{"formula": "amorphous Al₂O₃ bearing 7.2 OH groups per square nanometer", "case": "surface O atom (bonded to H and Al, and to Al of the adsorbate; 0.5 Å below the adsorbate-free surface's top heavy atom) beside intact adsorbed AlEt3, coverage 0.90 × 10¹⁴ cm⁻²", "xc": "r²SCAN+rVV10", "remark": "one small patch, and a learned potential made the glass; the surface is metastable, as it has a lower form", "r(O-H) [angstrom]": 0.96, "r(O-Al) [angstrom]": 1.85, "O–Al bond length to the adsorbate [angstrom]": 1.89}
{"formula": "α-cristobalite SiO2(101) with 4.9 single silanols per nm²", "case": "O atom (in F4HOW; bonded to H and W; donating an H bond to O) of the adsorbed product of the step O-WF5* + H2O → O-WF4(OH)* + HF (earlier: WF6 binds at O-H and loses F as HF), coverage 0.61 per nm²", "xc": "r²SCAN+rVV10", "remark": "the product may have lower forms", "r(O-H) [angstrom]": 0.99, "r(O-W) [angstrom]": 1.81, "length of the hydrogen bond donated to oxygen, measured between H and the acceptor [angstrom]": 1.74, "vertical offset Δz from the highest non-H atom of the pre-adsorption surface [angstrom]": 1.4}
{"formula": "surface-fluorinated (1̄11)-oriented monoclinic HfO₂ (fluorine areal density 18.3 nm⁻²)", "case": "O atom (bonded to H and C, and to Hf of the surface; donating an H bond to F) of intact adsorbed MeOH, coverage 0.76 × 10¹⁴ cm⁻²", "xc": "r²SCAN+rVV10", "remark": "the surface is metastable, as it has a lower form; a bond of the surface opens", "r(O-H) [angstrom]": 0.98, "r(O-C) [angstrom]": 1.45, "adsorbate–surface O–Hf bond length [angstrom]": 2.24, "length of the hydrogen bond donated to fluorine, measured between H and the acceptor [angstrom]": 1.60, "vertical offset Δz from the highest non-H atom of the pre-adsorption surface [angstrom]": 0.0}